* gas-phase reaction SeMe(nPr) → SeMe + nPr: a collision-limit estimate on ωB97M-V//PBE0-D3(BJ) (remark: not checked against measurements) log10 of an upper bound on the high-pressure rate constant in s⁻¹ (200 °C) -8.9, log10 of an upper bound on the high-pressure rate constant in s⁻¹ (300 °C) -4.0, log10 of an upper bound on the high-pressure rate constant in s⁻¹ (400 °C) -0.6
* a-Al2O3 with an OH site density of 7.2 sites/nm², reaction O-H* + MoCl5 → O-MoCl4* + HCl at a full inhibitor layer of trichloro(propyl)silane (bound by Si(nPr)Cl3 + H* → SiC3H7Cl2* + HCl; 2.7 per nm²), 10 Pa gas pressure, 1.11 nm² cell: transition-state theory on HSE06-D3(BJ)//r2SCAN+rVV10 (remark: not checked against measurements; one patch of a glass that a learned potential made; the slab has a lower form; with estimated vibrations) log10 of the net rate per site in s⁻¹, ignoring competing reactions (250 °C) -4.2, log10 of the net rate per site in s⁻¹, ignoring competing reactions (400 °C) -3.5, log10 of the net rate per site in s⁻¹, ignoring competing reactions (550 °C) -3.0
* monoclinic (P21/c) ZrO2 with Y on 12.5% of cation sites and F on 6.25% of anion sites, zero stress, one Zr28Y4O60F4 special quasirandom structure (SQS): r2SCAN+rVV10 (remark: not checked against measurements) shortest edge of the pseudocubic cell 5.194 Å, middle edge of the pseudocubic cell 5.240 Å, longest edge of the pseudocubic cell 5.349 Å
* a-SiOC (9 at.% C, H-free, Si42C10O64 supercell), one HCl molecule: rev-vdW-DF2 on r2SCAN+rVV10 geometries (remark: not checked against measurements; the glass is a bond-switching model; for the intact gas, which may also react with the glass) solution energy at the lowest site (from the free gas, negative if bound, median over 5 cells) -0.48 eV
* a-In–Ga–Zn–O with cation ratio In:Ga:Zn = 2:1:2, O atom (bonded to 1 In and 3 Zn; 3.06 Å from the defect) at an O vacancy (charge +2; the missing O was bonded to 2 In and 2 Zn; nearest metals Zn at 1.8 Å, In at 2.3 Å, Zn at 2.9 Å, In at 2.9 Å and Zn at 3.2 Å): DFT-r2SCAN (remark: such values missed their lab check; a learned potential made the glass) quadrupole coupling C_Q of ¹⁷O -2.81 MHz, field-gradient asymmetry η 0.33
* amorphous InZnO_x (In/Zn = 1/5), Zn atom (neighbours O at 1.87, 1.91, 1.98 and 2.01 Å; nearest metal Zn at 2.77 Å; 3.29 Å from the defect) at interstitial H (charge 0; as H on metal; nearest metals Zn at 1.7 Å, Zn at 1.8 Å, Zn at 2.1 Å, Zn at 3.0 Å and Zn at 3.1 Å): LAK on r2SCAN geometries (remark: a learned potential made the glass; the structure isn't a minimum in HSE06; this form is never the stable one in HSE06) net s spin on the atom (in its PAW sphere) -0.002 electrons, net p spin on the atom (in its PAW sphere) -0.002 electrons, net d spin on the atom (in its PAW sphere) 0.012 electrons
* gas-phase reaction Ti(iBu)4 → Ti(iBu)3 + iBu: PBE0-D3(BJ) bond dissociation enthalpy at 298 K 243.6 kJ/mol, reaction entropy at 298 K and 1 bar 211 J/(mol K)
* adsorbate-free CoSi2(111) cut to expose an intact Si-Co-Si sandwich layer, surface Co atom (bonded to H and 7 Si, and to B of the adsorbate; 0.4 Å below the adsorbate-free surface's top heavy atom) beside reacted B2H6 (split into B2H5 (on Co and Si) and H (on Co)), adsorption density 0.91 nm⁻²: r2SCAN ΔSCF on r2SCAN+rVV10 geometries (remark: its lab check passed, but had no case like this; other products may be lower) core-level Co 2p3/2 binding-energy shift (relative to the substrate's own line) 0.02 eV, initial-state part of the Co 2p3/2 shift (relative to the substrate's own line) 0.20 eV, final-state (screening) part of the Co 2p3/2 shift (relative to the substrate's own line) -0.18 eV
* gas-phase dissociative ionization e⁻ + Me2NNH2 → (CH3)2NNH + H⁺ + 2 e⁻, parent molecule: 1,1-dimethylhydrazine: r2SCAN-D4//ωB97X-D3(BJ) thermochemical threshold energy at 0 K 16.77 eV
* (11-20) 180° domain wall in wurtzite ZnO, armchair wall separating inversion domains: HSE06 on r2SCAN+rVV10 geometries (remark: not checked against measurements) wall energy 166.6 mJ/m², barrier for the whole wall to move one step 131.3 mJ/m²
* [NbOF3(OH)(H2O)]- (solvent: water), distorted octahedral singlet complex: ωB97M-V/SMD//B3LYP-D4 with no outer waters intrinsic atomic orbital charge on Nb 1.92 e, mean intrinsic atomic orbital charge per F ligand -0.61 e, intrinsic atomic orbital charge on the oxo ligand -0.74 e, intrinsic atomic orbital charge on the hydroxide ligand -0.46 e, intrinsic atomic orbital charge on the water ligand 0.10 e, intrinsic atomic orbital charge on the most positive H 0.428 e
* one Bi atom on free-standing monolayer 1T-TiS2 with one S vacancy in the upper face, where it lands from above: r2SCAN+rVV10 (remark: this method missed its lab check) height above the sheet's mid-plane 2.22 Å
* Os (P63/mmc, hexagonal), unsupported (0001) film with a thickness of 1.51 nm, made, 7 monolayers: DFT-r2SCAN density of states at the Fermi level 0.898 states/(eV atom)
* wurtzite Ga0.75Sc0.25N alloyed with La at 16.7% of the cation sites, fully relaxed, single Ga28Sc12La8N48 SQS, single domain: DFT-HSE06 (remark: not checked against measurements) piezoelectric constant e33 1.63 C/m², piezoelectric constant e31 -0.53 C/m², piezoelectric constant e15 -0.39 C/m², piezoelectric constant e31,f of a clamped film -1.38 C/m²
* Ru(0001), with a quarter layer of O in hcp hollows (2×2), HfCl4 adsorbed, 1.01 nm² cell: RPBE//r2SCAN+rVV10 (remark: not checked against measurements) molecular adsorption energy (negative if bound) -0.33 eV
* SiFI* dissociation to SiI* + F* on Si-terminated RhSi(011), a MnP-type structure indexed with b < a < c: RPBE//rev-vdW-DF2 (remark: not checked against measurements) reaction energy (each species adsorbed separately) -0.19 eV